Q: What does r2SCAN+U+rVV10 give for Cs₂CrBr₆ [Fm3̄m, #225]?
A: The mean atomic volume is 32.6 Å³ per atom.